Calculated properties

BaH3Na (space group #221) | r²SCAN+rVV10 | D_calc 3.59 g/cm3 | E_hull (compound itself excluded from the hull) 27 meV atom⁻¹ | E_coh 2.56 eV atom⁻¹